DFT results

a normal Al-O bond in the near-interface region of Al2O3 on As-terminated In0.5Ga0.5As(001) (1.0 Å into the amorphous Al2O3 from interface 1, the upper As-terminated (001) face of In0.5Ga0.5As against Al2O3, total charge 0, reaction: Al-O + HCl → Al-Cl + H-O) was studied in r2SCAN meta-GGA (remark: one path at one site in one model; the bonds that change differ from those named; an end point may not be fully relaxed; the path dips below its start; not checked against measurements), where its energy of the initial state relative to the neutral site alone and HCl in the gas equals 0.76 eV.